amorphous Al2O3 with 7.2 OH/nm², reaction [C6H4N3]* + Mo(CO)6 → [C6H4N3]Mo(CO)5* + CO at a full inhibitor layer of benzotriazole (bound by benzotriazole + OH* → C6H4N3* + H2O; 3.6 per nm²), 1.11 nm² cell; r²SCAN+rVV10 (remark: not checked against measurements; one patch of a glass that a learned potential made; the slab has a lower form); transition-state energy (relative to the separated reactants): 1.13 eV; activation barrier (from the adsorbed state): 1.73 eV; reaction energy (from the separated reactants to the adsorbed products): 0.24 eV; reaction energy (from the separated reactants to the separated products): 0.43 eV
Re(0001) with 3.8 F/nm² on the terrace, etch step *ReF2 + *F → ReF3(g) (the Re is an adatom, and takes F from the terrace), 1.05 nm² cell; transition-state theory on r²SCAN+rVV10 (remark: not checked against measurements; the products lie above the transition state); log10 of the rate constant of crossing the barrier in s⁻¹ (25 °C): 0.9; log10 of the rate constant of crossing the barrier in s⁻¹ (250 °C): 6.0; log10 of the rate constant of crossing the barrier in s⁻¹ (600 °C): 8.8
M-phase (P21/c) ZrO2 (-111) film with 5 layers of metal ions and vacuum on both sides, with 4 H2O taken up on each face per 44 Å² cell; r²SCAN+rVV10 (remark: not checked against measurements); mean bond length in cation layer 1 (counted from the surface, mean of both faces): 2.150 Å; mean bond length in cation layer 2 (counted from the surface, mean of both faces): 2.142 Å; mean bond length in cation layer 3 (counted from the surface, mean of both faces): 2.142 Å
elementary step SiH* → H* + Si* on F/Mo(110) (F precoverage 10.7 nm⁻²), 1.12 nm² cell; rev-vdW-DF2 (remark: this method missed its lab check on clean surfaces' barriers; the layer has a lower arrangement that the search missed; the layer rearranges into a higher form than its reference, and a lower one may exist; the saddle is mainly another motion than the bond's breaking); energy of the transition state less that on the clean surface, both relative to the gas: 0.28 eV
gas-phase reaction BiH2(NHtBu) → BiH2(NH2) + Me2C=CH2; r²SCAN-D4//PBE0-D3(BJ) (remark: not checked against measurements); reaction enthalpy at 298 K: 62.0 kJ/mol
amorphous HfO2 with 6.7 OH per nm², full inhibitor layer of (tert-butyl)(dimethylamino)dimethylsilane (bound by SiMe2(tBu)(NMe2) + H* → SiC6H15* + C2H7N), 1.19 nm² cell, 1.7 molecules per nm²; r²SCAN+rVV10 (remark: this method missed its lab check on layers' densities and losses; one patch of a glass that a learned potential made; this layer may not form); mean reaction energy per molecule: -1.16 eV; reaction energy of putting back the most weakly held molecule: -1.22 eV
gas-phase ion-pair dissociation e⁻ + CFBr3 → CFBr2⁺ + Br⁻ + e⁻; B2GP-PLYP-D3(BJ)//ωB97X-D3(BJ) (remark: not checked against measurements); thermochemical threshold energy at 0 K: 7.19 eV
InGaZnO4 in a low-density amorphous state at 4.75 g/cm³, O atom (neighbours Ga at 1.86 Å (which has 4 O), Ga at 1.92 Å (4 O), In at 2.10 Å (5 O); 2.63 Å from the defect) at an O vacancy holding one H (charge +1; as H on metal; the missing O was bonded to 1 In, 2 Ga and 1 Zn; nearest metals Ga at 1.9 Å, Ga at 2.2 Å, In at 2.3 Å, Zn at 2.5 Å and Ga at 3.0 Å); r²SCAN ΔSCF (remark: not checked against measurements; a learned potential made the glass; without the cell's charged background, about 0.2 eV higher per unit of positive charge); core-level O 1s binding-energy shift (relative to its element's mean in the defect-free film): 0.55 eV
AlF3 adsorbed on Al/Ni-terminated NiAl(110); detailed balance with unit sticking on rev-vdW-DF2 (remark: this method missed its lab check on binding energies); log10 of the desorption rate constant in s⁻¹ (200 °C): -2.6; log10 of the desorption rate constant in s⁻¹ (300 °C): 0.7; log10 of the desorption rate constant in s⁻¹ (400 °C): 3.1
wurtzite BeO, Cl substitutional on O, with the pure elements as reservoirs; HSE06 hybrid DFT (remark: not checked against measurements); formation energy with Fermi level in mid gap: 6.21 eV; most stable charge with Fermi level in mid gap: 1 e; formation energy with Fermi level at valence band top (charge +1): 1.43 eV; formation energy with Fermi level at valence band top (charge -1): 17.99 eV
the reaction cyclo[C(CH2CH3)(SiI)CHCHCHCH]* → cyclo[C(CH2CH3)(Si)CHCHCHCH]* + I* on Si-terminated NiSi2(111); harmonic transition-state theory on r²SCAN+rVV10//rev-vdW-DF2 (remark: the same calculation in rev-vdW-DF2 missed its lab check on barriers); log10 of the forward rate constant in s⁻¹ (200 °C): 10.3; log10 of the forward rate constant in s⁻¹ (300 °C): 10.6; log10 of the forward rate constant in s⁻¹ (400 °C): 10.9; log10 of the backward rate constant in s⁻¹ (300 °C, per site at unit coverages): 10.4
the reaction C2H5* → CH3CH* + H* on Si-terminated hexagonal MoSi2(10-11); harmonic transition-state theory on rev-vdW-DF2 (remark: this method missed its lab check on barriers); log10 of the forward rate constant in s⁻¹ (200 °C): 5.4; log10 of the forward rate constant in s⁻¹ (300 °C): 6.6; log10 of the forward rate constant in s⁻¹ (400 °C): 7.5; log10 of the backward rate constant in s⁻¹ (300 °C, per site at unit coverages): 5.8
amorphous InGaZnO_x (In/Ga/Zn molar ratio 2/1/2), O atom (neighbours Ga at 1.96 Å (which has 4 O), Ga at 1.97 Å (5 O), In at 2.43 Å (6 O), In at 2.44 Å (7 O); 2.55 Å from the defect) at interstitial H (charge -1; as H on metal; nearest metals Ga at 1.7 Å, In at 1.9 Å, In at 3.0 Å, Ga at 3.0 Å and In at 3.2 Å); HSE06 on r²SCAN geometries (remark: such values missed their lab check; a learned potential made the glass; usually not the lowest form at this charge); quadrupole coupling C_Q of ¹⁷O: -3.02 MHz; field-gradient asymmetry η: 0.63
α-cristobalite SiO2(101) surface with 4.9 single silanol groups per nm², C atom (in C6H18HfN3; bonded to 3 H and N; one of 2 alike) of the adsorbed product of the step O-Hf(NEtMe)3* + NH3 → O-Hf(NH2)(NEtMe)2* + HNEtMe (earlier: Hf(NEtMe)4 binds at O-H and loses NEtMe as HNEtMe), coverage 0.61 per nm²; PBEsol ΔSCF on r²SCAN+rVV10 geometries (remark: its lab check passed, but had no case like this; the product may have lower forms); core-level C 1s binding energy (from the vacuum level of the adsorbate-free surface, calibrated to one measured line): 290.73 eV
bare W(110), reaction MoO2Cl2 → MoO2Cl2* (between the inhibitors) at a full inhibitor layer of pyridine (bound by pyridine → C5H4N* + ½ H2; 4.7 per nm²), less one molecule per cell,, 1.48 nm² cell, gas at 10 Pa; transition-state theory on r²SCAN+rVV10 (remark: not checked against measurements; from a constrained structure, not a true saddle; the inhibitors move aside, over an unknown barrier; the top may be a constrained point on the way into the layer; with estimated vibrations); log10 of the prefactor of the reaction from the adsorbed state in s⁻¹ (400 °C): 13.6; log10 of the rate constant of the reaction from the adsorbed state in s⁻¹ (400 °C): 2.8
Ge-substituted 4H-SiC (P63mc, 2.78% of C atoms replaced, dopant density 1.3×10²¹ cm⁻³), periodic array of neutral dopants, site beside 4 Si (quasi-cubic), at the undoped r2SCAN lattice, site symmetry 3m, no spin-orbit coupling; HSE06 on r²SCAN geometries (remark: not checked against measurements; another form is close in energy, and other methods may prefer it); shift of the conduction band edge on doping (aligned at the host's cores): 0.012 eV; spectral weight kept by the conduction band edge: 97 %; share of the conduction band edge on Ge: 1.7 %
amorphous Ga2O3, Ga atom (neighbours O at 1.81, 1.84, 1.85 and 1.87 Å; nearest metal Ga at 2.76 Å; 4.87 Å from the defect) at an O vacancy (charge +1; the missing O was bonded to 2 Ga; nearest metals Ga at 1.9 Å, Ga at 2.9 Å, Ga at 3.1 Å, Ga at 3.4 Å and Ga at 3.5 Å); LAK on r²SCAN geometries (remark: not checked against measurements; a learned potential made the glass; the isotropic part lacks core polarization; this form is never the stable one in HSE06); isotropic ⁶⁹Ga hyperfine coupling: 17.3 MHz; principal ⁶⁹Ga hyperfine value (smallest in size): 15.9 MHz; principal ⁶⁹Ga hyperfine value (middle in size): 16.6 MHz; principal ⁶⁹Ga hyperfine value (largest in size): 19.6 MHz
CH2CHC(ads) → CHCHC(ads) + H(ads) on TiSi(210) (Si termination, b < c < a setting); harmonic transition-state theory on optB88-vdW//rev-vdW-DF2 (remark: the same calculation in rev-vdW-DF2 missed its lab check on barriers); log10 of the forward rate constant in s⁻¹ (200 °C): 3.8; log10 of the forward rate constant in s⁻¹ (300 °C): 5.3; log10 of the forward rate constant in s⁻¹ (400 °C): 6.4; log10 of the backward rate constant in s⁻¹ (300 °C, per site at unit coverages): 6.2
reactant complex of the gas-phase reaction Hf(N(CH3)2)3Cp + Si(OH)(NH2)3 → Hf(OSi(NH2)3)(N(CH3)2)3 + CpH, singlet; second reactant: a molecular model of a silanol on nitride; surface modeled: silicon nitride; PBE0-D3(BJ)//ωB97X-D3(BJ) (remark: not checked against measurements); enthalpy at 298 K relative to the separated reactants: -37.0 kJ/mol
amorphous SiO2 with one OH group to six Si (modelled as Si36O75H6), one CO2 molecule, at one cell's lowest site, centred 2.92 Å from the nearest atom of the undisturbed glass, closest contact O to H 2.23 Å; r²SCAN+rVV10 (remark: not checked against measurements; the glass is a bond-switching model); solution energy (from the free gas, negative if bound): -0.60 eV; zero-point correction to the solution energy: 0.02 eV
H/Si0.5Ge0.5(100)-(2×1) at a coverage of one H on each dimer atom, etch step (*Ge)2(*GeH)Si(OH) + H2O(g) → (*Ge)2Si(OH)2 + *GeH2 (H2O breaking the Si-Ge dimer bond), at the Si that starts bonded to O at 1.66, Ge at 2.39, Ge at 2.39 and Ge at 2.46 Å, whose 2.46 Å bond breaks, 1.22 nm² cell; rev-vdW-DF2//r²SCAN+rVV10 (remark: r2SCAN+rVV10 missed its lab check on barriers; one random arrangement of the alloy); activation barrier (from the adsorbed state): 1.13 eV; transition-state energy (relative to the separated reactants): 0.70 eV; reverse barrier: 1.54 eV
amorphous Al2O3 with an amorphous ZrO2 overlayer, model's 15 Zr atoms bonded to six O in the amorphous ZrO2 in a stack; PBEsol on HSE06 geometries (remark: atoms' shifts narrowly missed their lab check; one small model of the interface); mean initial-state Zr 3d binding-energy shift (relative to the mean line inside the amorphous ZrO2): -0.10 eV; lowest initial-state Zr 3d binding-energy shift (relative to the mean line inside the amorphous ZrO2): -0.35 eV; highest initial-state Zr 3d binding-energy shift (relative to the mean line inside the amorphous ZrO2): 0.06 eV
aqueous cleavage of the B-O bond of [B(OH)2F-OSiH3]⁻ (a cluster model of borosilicate glass) by water (helped by H3PO4), 3 further explicit waters, etchant at 1 mol/L, dissociative path; ωB97M-V/SMD//B3LYP-D4 (remark: this method missed its lab check); Gibbs energy barrier at 25 °C (largest rise from the reactants or any minimum reached first): 25.9 kJ/mol; log10 of the Eyring rate per bond in s⁻¹ (25 °C, 1 mol/L of etchant): 8.3
polar orthorhombic (Pca21) ZrO2 with Dy on 6.25% of the cation sites and compensating vacancies on 1.56% of the O sites, stress-free, one quasi-random Zr30Dy2O63 cell, single domain, axis 1 the long one and 3 along the polarization as counted from fluorite; DFT (PBEsol) (remark: not checked against measurements); elastic constant C44: 76 GPa; elastic constant C55: 72 GPa; elastic constant C66: 106 GPa